DFT results

tetragonal BaSrF4 (No. 123) by DFT-PBEsol -> conduction-band effective mass 0.54 m0
T1-phase sodium metaniobate, biaxially strained by -4.5% in the (001) plane, cell otherwise fixed by MS2 -> conduction-band effective mass 0.44 m0
ceria (ceric oxide) (No. 225) by DFT-PBEsol (remark: doubtful) -> conduction-band effective mass 3.15 m0
rhombohedral GaSc3O6 (No. 146), biaxially strained by +2% in the (0001) plane, cell otherwise fixed by DFT-r2SCAN -> conduction-band effective mass 1.91 m0
W4S5Se3 (P3m1) by DFT (LDA) (remark: doubtful) -> conduction-band effective mass 0.39 m0
tetragonal SrCaZrTiO6 (No. 112), ε_[001] = +2%, uniaxial by r2SCAN+D3(BJ)-ATM (remark: doubtful) -> conduction-band effective mass 1.34 m0
tetragonal ZnSnO2 (No. 99) by DFT-r2SCAN -> conduction-band effective mass 0.50 m0
CdZnSSe (P3m1), on the lattice of MgZnSSe by DFT-PBE -> conduction-band effective mass 0.12 m0
WMoS4 (R3m), -1.2% biaxial strain in the (0001) plane by GFN1-xTB (tight binding) (remark: doubtful: it relaxed to a cell whose proportions differ from the given one's by over 8%) -> conduction-band effective mass 0.93 m0
hexagonal Lu2GaScO6 (No. 187), sheared by +3% between the [11-20] and [1-100] axes by DFT (LDA) -> conduction-band effective mass 0.85 m0
tetragonal SrPbTi2O6 (No. 123) by DFT (LDA) -> conduction-band effective mass 0.58 m0
YAlN2 (R-3m) by DFT-PBE -> conduction-band effective mass 0.32 m0
In2Al3N5 (R-3m), +2.4% biaxial strain in the (0001) plane by DFT-PBE -> conduction-band effective mass 0.18 m0
TiSiO4 (Pmma) by revPBE (remark: doubtful) -> conduction-band effective mass 1.38 m0
alpha-gallium(III) arsenate by RPBE+D3 -> conduction-band effective mass 0.46 m0
WMo3S3Te5 (Pm), +0.8% biaxial strain in the (001) plane by DFT-PBEsol -> conduction-band effective mass 0.63 m0